Computed values

Within PET-OMAD-S+D3(BJ) (machine-learned potential), C12H16HgN2S8 (C2/m, no. 12) is found to have a formation energy from the elements of 0.00 eV per atom. LaAu2ZnGe (P4/nmm, no. 129) was studied in DFT-PBEsol, where its formation energy from the elements equals -0.62 eV per atom. CaPbTeO6 (P312) was studied in DFT-PBEsol, where its formation energy from the elements equals -1.59 eV per atom. TiS2 (C2/m, no. 12) was studied in vdW-DF2, where its formation energy from the elements equals -1.34 eV per atom. As measured, TiS2 (hexagonal, P-3m1) has a formation enthalpy of -407.1 kJ/mol (298 K). Ti8AgPdZn2 (I4/mmm) was studied in DFT (r2SCAN), where its formation energy from the elements equals -0.22 eV per atom. Within RPA@r²SCAN, WS2 (R-3m) is found to have a formation energy from the elements of -0.66 eV per atom. Experimentally, WS2 (hexagonal, P63/mmc) has a formation enthalpy of -259.4 kJ/mol (298 K). Within DFT-PBEsol, AcInOS2 (P4/nmm, no. 129) is found to have a formation energy from the elements of -1.87 eV per atom. Within r²SCAN+D3(BJ), Sb3S4 (R-3m, no. 166) is found to have a formation energy from the elements of -0.19 eV per atom. Within HSE06+D3(BJ), C26H16O2 (P2/c, no. 13) (remark: doubtful: it includes the strain energy of another functional's geometry) is found to have a formation energy from the elements of -0.05 eV per atom. Pb5Se5O (C2/m, no. 12) was studied in MS-PBEl (remark: doubtful: it includes the strain energy of another functional's geometry), where its formation energy from the elements equals -0.34 eV per atom. Zr4TaGe3 (I4/mcm, no. 140) was studied in DFT-PBEsol, where its formation energy from the elements equals -0.80 eV per atom. Within N12, Ni5Te8 (C2/m, no. 12) (remark: doubtful: it includes the strain energy of another functional's geometry) is found to have a formation energy from the elements of -0.28 eV per atom.